DFT results

Within vdW-DF-C09, AlGaHfMoO₈ [#8] (-1.2% biaxial strain in the (010) plane) is found to have a strain energy per atom of 3.741 meV atom⁻¹ and a mean biaxial stress (tension positive) of -4.093 GPa.

Within Buckingham (force field), rutile (TiO₂) (+2% uniaxial strain along [100]) is found to have a strain energy per atom of 1.949 meV atom⁻¹ and a uniaxial normal stress (compression negative) of 3.128 GPa.

WMo3S8 [Imm2] (-1.5% biaxial strain in the (010) plane) was studied in GFN1-xTB (tight binding) (remark: doubtful: it relaxed to a cell whose proportions differ from the given one's by over 8%), where its strain energy per atom equals 5.017 meV atom⁻¹ and its mean biaxial stress (tension positive) equals -3.142 GPa.

Within DFT-PBE, GaAl₂N₃ [#164] (-1.2% biaxial strain in the (0001) plane) is found to have a strain energy per atom of 5.202 meV atom⁻¹ and a mean biaxial stress (tension positive) of -7.702 GPa.

chalcopyrite CuAlS₂ (-2% uniaxial strain along [001]) was studied in PET-OMat-S+D3(BJ) (machine-learned potential), where its strain energy per atom equals 1.300 meV atom⁻¹ and its uniaxial normal stress (compression negative) equals -1.101 GPa.

Within DFT-PBEsol, perovskite KZnF₃ (+1% uniaxial strain along [001]) is found to have a strain energy per atom of 0.329 meV atom⁻¹ and a uniaxial normal stress (compression negative) of 1.051 GPa.

Within SevenNet-0 (machine-learned potential), Au₃Ag₄In₅ [#8] (-0.75% biaxial strain in the (010) plane) is found to have a strain energy per atom of 0.541 meV atom⁻¹ and a mean biaxial stress (tension positive) of -0.543 GPa.

Within MACE-MPA-0 (machine-learned potential), Pb₂ZrTiO₆ [#25] (+1.5% biaxial strain in the (010) plane) (remark: doubtful: it relaxed to a cell whose proportions differ from the given one's by over 8%) is found to have a strain energy per atom of 2.292 meV atom⁻¹ and a mean biaxial stress (tension positive) of 1.600 GPa.

Within DFT-r2SCAN, GeSiCSn [#156] (+2.4% biaxial strain in the (0001) plane) is found to have a strain energy per atom of 15.66 meV atom⁻¹ and a mean biaxial stress (tension positive) of 5.351 GPa.

WAlN₂ [#156] (+3% biaxial strain in the (0001) plane) was studied in SevenNet-0 (machine-learned potential), where its strain energy per atom equals 15.50 meV atom⁻¹ and its mean biaxial stress (tension positive) equals 6.554 GPa.

Within DFT-r2SCAN, cubic perovskite BaSnO₃ (+1% uniaxial strain along [001]) is found to have a strain energy per atom of 0.984 meV atom⁻¹ and a uniaxial normal stress (compression negative) of 2.362 GPa.

Within DFT-PBE, NaNbN₂ [#166] (+2% uniaxial strain along [1-100], other dimensions held) is found to have a strain energy per atom of 5.446 meV atom⁻¹ and a uniaxial normal stress (compression negative) of 7.358 GPa.

Within PET-MAD-S 1.6+D3(BJ) (machine-learned potential), KAu3S2 [C2/m] (-0.75% biaxial strain in the (001) plane) (remark: doubtful: it relaxed to a cell whose proportions differ from the given one's by over 8%) is found to have a strain energy per atom of 0.309 meV atom⁻¹ and a mean biaxial stress (tension positive) of -0.224 GPa.

Within MACE-MPA-0 (machine-learned potential), AgCrS2 [C2/m] (-1.2% biaxial strain in the (001) plane) (remark: doubtful) is found to have a strain energy per atom of 2.382 meV atom⁻¹ and a mean biaxial stress (tension positive) of -1.564 GPa.

Gd₂SiMoO₈ [#82] (+1.5% biaxial strain in the (001) plane) was studied in CHGNet 0.3.0 (machine-learned potential), where its strain energy per atom equals 3.559 meV atom⁻¹ and its mean biaxial stress (tension positive) equals 3.041 GPa.

Within DFT-PBE, Pb₂TiSnO₆ [#25] (+1.5% biaxial strain in the (100) plane, other dimensions held) is found to have a strain energy per atom of 3.518 meV atom⁻¹ and a mean biaxial stress (tension positive) of 2.978 GPa.

ScIn₂GaO₆ [#146] (+2.4% biaxial strain in the (0001) plane, other dimensions held) was studied in DFT-PBE, where its strain energy per atom equals 16.16 meV atom⁻¹ and its mean biaxial stress (tension positive) equals 9.064 GPa.

Within PET-OMAD-S (machine-learned potential), Zr₄HfO₁₀ [#166] (-1% biaxial strain in the (0001) plane) is found to have a strain energy per atom of 2.234 meV atom⁻¹ and a mean biaxial stress (tension positive) of -3.337 GPa.

Within PET-OMat-S (machine-learned potential), ZrTiN₂ [#166] (+1% biaxial strain in the (0001) plane) is found to have a strain energy per atom of 2.736 meV atom⁻¹ and a mean biaxial stress (tension positive) of 4.012 GPa.

Within DFT-PBEsol, Ga₃Al₂AsSb₄ [#44] (+6.75% shear strain between [100] and [001]) is found to have a strain energy per atom of 15.47 meV atom⁻¹ and a shearing stress (τ) of 2.640 GPa.

TiMoSi2 [Pmn21] (+4.5% shear strain between [001] and [100]) was studied in PET-MAD-S 1.6 (machine-learned potential) (remark: doubtful: it relaxed to a cell whose proportions differ from the given one's by over 8%), where its strain energy per atom equals 9.772 meV atom⁻¹ and its shearing stress (τ) equals 4.843 GPa.

Ti4AlN3 [P63/mmc] (+3% biaxial strain in the (0001) plane) was studied in PET-OMAD-S+D3(BJ) (machine-learned potential), where its strain energy per atom equals 21.64 meV atom⁻¹ and its mean biaxial stress (tension positive) equals 10.27 GPa.

Within DFT-r2SCAN, TiV₃O₆ [#146] (+0.5% biaxial strain in the (0001) plane) (remark: doubtful: it includes the strain energy of another functional's geometry) is found to have a strain energy per atom of -3.352 meV atom⁻¹.

Within GFN1-xTB (tight binding), Ga₈P₇As [#146] (-1% biaxial strain in the (0001) plane) is found to have a strain energy per atom of 1.667 meV atom⁻¹ and a mean biaxial stress (tension positive) of -1.273 GPa.

Within DFT (LDA), H2CdO2 [Cm] (-2% uniaxial strain along [100]) is found to have a strain energy per atom of 0.493 meV atom⁻¹ and a uniaxial normal stress (compression negative) of -0.689 GPa.

Ni₃Sn₂Sb₂ [#12] (-2% biaxial strain in the (100) plane) was studied in PET-OMAD-S (machine-learned potential), where its strain energy per atom equals 5.614 meV atom⁻¹ and its mean biaxial stress (tension positive) equals -2.704 GPa.

Within DFT-r2SCAN, Nb4As3P [C2] (+0.8% biaxial strain in the (010) plane) is found to have a strain energy per atom of 2.197 meV atom⁻¹ and a mean biaxial stress (tension positive) of 2.709 GPa.

In₃GaPSb₃ [#25] (+3.6% uniaxial strain along [001], other dimensions held) was studied in r²SCAN+rVV10, where its strain energy per atom equals 8.080 meV atom⁻¹ and its uniaxial normal stress (compression negative) equals 2.466 GPa.

FePdNi₆ [#123] (+4.5% biaxial strain in the (001) plane, other dimensions held) was studied in EAM (force field), where its strain energy per atom equals 41.28 meV atom⁻¹ and its mean biaxial stress (tension positive) equals 11.10 GPa.

Hf₃Ge₂ [#127] (+1.2% uniaxial strain along [110]) was studied in PET-MAD-S 1.6 (machine-learned potential), where its strain energy per atom equals 1.045 meV atom⁻¹ and its uniaxial normal stress (compression negative) equals 1.535 GPa.

Within DFT-PBE, NbP [#109] (+0.8% biaxial strain in the (001) plane) is found to have a strain energy per atom of 2.237 meV atom⁻¹ and a mean biaxial stress (tension positive) of 2.850 GPa.

Within CHGNet 0.3.0 (machine-learned potential), WNiSi [Amm2] (+1.5% shear strain between [010] and [100]) is found to have a strain energy per atom of 0.190 meV atom⁻¹ and a shearing stress (τ) of 0.354 GPa.